Simulation summary

Q: What does scalar-relativistic MP2 give for the cobalt–bismuth neutral-atom pair in isolation (lowest state found, E(AB) − E(A) − E(B)) (remark: not checked against measurements)?
A: The energy relative to the separated atoms at R = 0.8 Å is 494.5 eV and the energy relative to the separated atoms at R = 0.9 Å is 306.8 eV.

Task: estimate the scalar-relativistic MP2 result for an isolated pair of neutral He and Re atoms (lowest electronic state found, relative to the separate atoms) (remark: not checked against measurements; lacks spin-orbit coupling, which matters here).
Answer: energy relative to the separated atoms at R = 0.6 Å 142.0 eV, energy relative to the separated atoms at R = 0.7 Å 83.69 eV, energy relative to the separated atoms at R = 0.8 Å 51.20 eV, energy relative to the separated atoms at R = 0.9 Å 32.05 eV, energy relative to the separated atoms at R = 1 Å 20.42 eV and energy relative to the separated atoms at R = 1.1 Å 13.14 eV

Task: estimate the scalar-relativistic r2SCAN result for the fluorine–tellurium neutral-atom pair in isolation (lowest state found, E(AB) − E(A) − E(B)) (remark: not checked against measurements).
Answer: energy relative to the separated atoms at R = 1.8 Å -3.476 eV

Task: estimate the scalar-relativistic CCSD(T) result for an isolated pair of neutral F and Sn atoms (lowest electronic state found, relative to the separate atoms) (remark: not checked against measurements).
Answer: energy relative to the separated atoms at R = 1.1 Å 43.39 eV, energy relative to the separated atoms at R = 1.2 Å 23.90 eV, energy relative to the separated atoms at R = 1.3 Å 11.78 eV, energy relative to the separated atoms at R = 1.4 Å 4.402 eV, energy relative to the separated atoms at R = 1.5 Å -0.002 eV and energy relative to the separated atoms at R = 1.6 Å -2.555 eV

Task: estimate the scalar-relativistic ωB97M-V result for an isolated pair of neutral He and Ge atoms (lowest electronic state found, relative to the separate atoms) (remark: not checked against measurements).
Answer: energy relative to the separated atoms at R = 0.07 Å 7812.7 eV, energy relative to the separated atoms at R = 0.1 Å 4583.1 eV, energy relative to the separated atoms at R = 0.125 Å 3201.8 eV, energy relative to the separated atoms at R = 0.15 Å 2336.5 eV, energy relative to the separated atoms at R = 0.2 Å 1340.4 eV and energy relative to the separated atoms at R = 0.25 Å 824.1 eV

Task: estimate the scalar-relativistic ωB97M-V result for an isolated system of two neutral magnesium atoms (lowest state found, E(AB) − E(A) − E(B)) (remark: not checked against measurements).
Answer: energy relative to the separated atoms at R = 0.8 Å 98.94 eV, energy relative to the separated atoms at R = 0.9 Å 62.42 eV, energy relative to the separated atoms at R = 1 Å 41.41 eV, energy relative to the separated atoms at R = 1.1 Å 28.99 eV, energy relative to the separated atoms at R = 1.2 Å 21.35 eV and energy relative to the separated atoms at R = 1.3 Å 16.37 eV

Q: What does scalar-relativistic r2SCAN give for the krypton–rhenium neutral-atom pair in isolation (lowest state found, E(AB) − E(A) − E(B)) (remark: not checked against measurements; lacks spin-orbit coupling, which matters here)?
A: The energy relative to the separated atoms at R = 1.8 Å is 8.845 eV, the energy relative to the separated atoms at R = 2 Å is 4.458 eV, the energy relative to the separated atoms at R = 2.2 Å is 2.250 eV, the energy relative to the separated atoms at R = 2.4 Å is 1.209 eV, the energy relative to the separated atoms at R = 2.6 Å is 0.685 eV and the energy relative to the separated atoms at R = 2.8 Å is 0.400 eV.

Task: estimate the scalar-relativistic Hartree-Fock result for the hydrogen–selenium neutral-atom pair in isolation (lowest state found, E(AB) − E(A) − E(B)) (remark: not checked against measurements).
Answer: energy relative to the separated atoms at R = 0.05 Å 6615.9 eV, energy relative to the separated atoms at R = 0.07 Å 4148.8 eV, energy relative to the separated atoms at R = 0.1 Å 2436.9 eV, energy relative to the separated atoms at R = 0.125 Å 1703.1 eV, energy relative to the separated atoms at R = 0.15 Å 1242.6 eV and energy relative to the separated atoms at R = 0.2 Å 713.1 eV

Q: What does scalar-relativistic LDA give for an isolated pair of neutral Y and I atoms (lowest electronic state found, relative to the separate atoms) (remark: not checked against measurements)?
A: The energy relative to the separated atoms at R = 1.4 Å is 57.87 eV, the energy relative to the separated atoms at R = 1.5 Å is 40.23 eV, the energy relative to the separated atoms at R = 1.6 Å is 26.98 eV, the energy relative to the separated atoms at R = 1.8 Å is 10.33 eV, the energy relative to the separated atoms at R = 2 Å is 1.997 eV and the energy relative to the separated atoms at R = 2.2 Å is -2.064 eV.

Q: What does scalar-relativistic LDA give for an isolated pair of neutral O and Y atoms (lowest electronic state found, relative to the separate atoms) (remark: not checked against measurements)?
A: The energy relative to the separated atoms at R = 0.45 Å is 877.6 eV, the energy relative to the separated atoms at R = 0.5 Å is 652.6 eV, the energy relative to the separated atoms at R = 0.6 Å is 376.5 eV, the energy relative to the separated atoms at R = 0.7 Å is 217.0 eV, the energy relative to the separated atoms at R = 0.8 Å is 122.6 eV and the energy relative to the separated atoms at R = 0.9 Å is 67.84 eV.

Task: estimate the scalar-relativistic ωB97M-V result for an isolated pair of neutral Fe and Ir atoms (lowest electronic state found, relative to the separate atoms) (remark: not checked against measurements).
Answer: energy relative to the separated atoms at R = 0.7 Å 720.0 eV, energy relative to the separated atoms at R = 0.8 Å 403.9 eV and energy relative to the separated atoms at R = 0.9 Å 234.1 eV

Task: estimate the scalar-relativistic ωB97M-V result for the lanthanum–hafnium neutral-atom pair in isolation (lowest state found, E(AB) − E(A) − E(B)) (remark: not checked against measurements; lacks spin-orbit coupling, which matters here).
Answer: energy relative to the separated atoms at R = 1.1 Å 192.7 eV, energy relative to the separated atoms at R = 1.2 Å 125.4 eV, energy relative to the separated atoms at R = 1.3 Å 82.43 eV, energy relative to the separated atoms at R = 1.4 Å 53.87 eV, energy relative to the separated atoms at R = 1.5 Å 34.91 eV and energy relative to the separated atoms at R = 1.6 Å 22.29 eV

Q: What does scalar-relativistic ωB97M-V give for an isolated pair of neutral Kr and Lu atoms (lowest electronic state found, relative to the separate atoms) (remark: not checked against measurements)?
A: The energy relative to the separated atoms at R = 1.4 Å is 45.10 eV, the energy relative to the separated atoms at R = 1.5 Å is 31.45 eV, the energy relative to the separated atoms at R = 1.6 Å is 22.08 eV, the energy relative to the separated atoms at R = 1.8 Å is 11.00 eV, the energy relative to the separated atoms at R = 2 Å is 5.554 eV and the energy relative to the separated atoms at R = 2.2 Å is 2.873 eV.

Task: estimate the scalar-relativistic Hartree-Fock result for the niobium–rhenium neutral-atom pair in isolation (lowest state found, E(AB) − E(A) − E(B)) (remark: not checked against measurements).
Answer: energy relative to the separated atoms at R = 0.8 Å 628.2 eV, energy relative to the separated atoms at R = 0.9 Å 373.9 eV and energy relative to the separated atoms at R = 1 Å 224.2 eV

Q: What does scalar-relativistic LDA give for an isolated system of two neutral argon atoms (lowest state found, E(AB) − E(A) − E(B)) (remark: the same calculation in r2SCAN missed its lab check on noble gases' repulsion below 80 eV)?
A: The energy relative to the separated atoms at R = 1 Å is 91.73 eV, the energy relative to the separated atoms at R = 1.1 Å is 62.00 eV, the energy relative to the separated atoms at R = 1.2 Å is 44.19 eV, the energy relative to the separated atoms at R = 1.3 Å is 33.57 eV, the energy relative to the separated atoms at R = 1.4 Å is 25.73 eV and the energy relative to the separated atoms at R = 1.5 Å is 19.17 eV.

Q: What does scalar-relativistic r2SCAN give for the phosphorus–antimony neutral-atom pair in isolation (lowest state found, E(AB) − E(A) − E(B)) (remark: not checked against measurements)?
A: The energy relative to the separated atoms at R = 2.2 Å is -3.483 eV.

Q: What does scalar-relativistic LDA give for the cobalt–platinum neutral-atom pair in isolation (lowest state found, E(AB) − E(A) − E(B)) (remark: not checked against measurements; lacks spin-orbit coupling, which matters here)?
A: The energy relative to the separated atoms at R = 1 Å is 144.2 eV, the energy relative to the separated atoms at R = 1.1 Å is 86.27 eV, the energy relative to the separated atoms at R = 1.2 Å is 51.20 eV, the energy relative to the separated atoms at R = 1.3 Å is 29.52 eV, the energy relative to the separated atoms at R = 1.4 Å is 16.00 eV and the energy relative to the separated atoms at R = 1.5 Å is 7.555 eV.

Q: What does scalar-relativistic ωB97M-V give for the sodium–magnesium neutral-atom pair in isolation (lowest state found, E(AB) − E(A) − E(B)) (remark: not checked against measurements)?
A: The energy relative to the separated atoms at R = 1.4 Å is 8.983 eV, the energy relative to the separated atoms at R = 1.5 Å is 6.976 eV, the energy relative to the separated atoms at R = 1.6 Å is 5.518 eV, the energy relative to the separated atoms at R = 1.8 Å is 3.524 eV, the energy relative to the separated atoms at R = 2 Å is 2.204 eV and the energy relative to the separated atoms at R = 2.2 Å is 1.309 eV.

Task: estimate the scalar-relativistic Hartree-Fock result for the tellurium–iridium neutral-atom pair in isolation (lowest state found, E(AB) − E(A) − E(B)) (remark: not checked against measurements; lacks spin-orbit coupling, which matters here).
Answer: energy relative to the separated atoms at R = 1.2 Å 137.8 eV, energy relative to the separated atoms at R = 1.3 Å 89.76 eV, energy relative to the separated atoms at R = 1.4 Å 58.56 eV, energy relative to the separated atoms at R = 1.5 Å 37.61 eV, energy relative to the separated atoms at R = 1.6 Å 23.86 eV and energy relative to the separated atoms at R = 1.8 Å 8.600 eV

Q: What does scalar-relativistic PBE0 give for the magnesium–scandium neutral-atom pair in isolation (lowest state found, E(AB) − E(A) − E(B)) (remark: not checked against measurements)?
A: The energy relative to the separated atoms at R = 0.45 Å is 813.4 eV, the energy relative to the separated atoms at R = 0.5 Å is 596.5 eV, the energy relative to the separated atoms at R = 0.6 Å is 343.7 eV, the energy relative to the separated atoms at R = 0.7 Å is 216.5 eV, the energy relative to the separated atoms at R = 0.8 Å is 146.6 eV and the energy relative to the separated atoms at R = 0.9 Å is 102.8 eV.

Task: estimate the scalar-relativistic LDA result for the hydrogen–argon neutral-atom pair in isolation (lowest state found, E(AB) − E(A) − E(B)) (remark: not checked against measurements).
Answer: energy relative to the separated atoms at R = 2 Å 0.175 eV, energy relative to the separated atoms at R = 2.2 Å 0.056 eV, energy relative to the separated atoms at R = 2.4 Å -0.002 eV and energy relative to the separated atoms at R = 2.6 Å -0.026 eV

Task: estimate the scalar-relativistic Hartree-Fock result for an isolated pair of neutral Kr and Hg atoms (lowest electronic state found, relative to the separate atoms) (remark: not checked against measurements).
Answer: energy relative to the separated atoms at R = 0.35 Å 9843.1 eV, energy relative to the separated atoms at R = 0.4 Å 6800.9 eV, energy relative to the separated atoms at R = 0.45 Å 4797.2 eV, energy relative to the separated atoms at R = 0.5 Å 3411.7 eV, energy relative to the separated atoms at R = 0.6 Å 1834.9 eV and energy relative to the separated atoms at R = 0.7 Å 1072.5 eV

Task: estimate the scalar-relativistic PBE0 result for the phosphorus–thallium neutral-atom pair in isolation (lowest state found, E(AB) − E(A) − E(B)) (remark: not checked against measurements; lacks spin-orbit coupling, which matters here).
Answer: energy relative to the separated atoms at R = 1.6 Å 9.512 eV, energy relative to the separated atoms at R = 1.8 Å 3.002 eV, energy relative to the separated atoms at R = 2 Å 0.271 eV, energy relative to the separated atoms at R = 2.2 Å -1.102 eV and energy relative to the separated atoms at R = 2.4 Å -1.547 eV

Task: estimate the scalar-relativistic CCSD(T) result for the sulfur–arsenic neutral-atom pair in isolation (lowest state found, E(AB) − E(A) − E(B)) (remark: not checked against measurements).
Answer: energy relative to the separated atoms at R = 1.5 Å 5.278 eV, energy relative to the separated atoms at R = 1.6 Å 1.174 eV, energy relative to the separated atoms at R = 1.8 Å -2.738 eV and energy relative to the separated atoms at R = 2 Å -3.680 eV